[DFT (r2SCAN)] rhombohedral Zn2SnSiO6 [R3, rhombohedral], -2.4% (0001) biaxial strain: volume = 10 Å³ per atom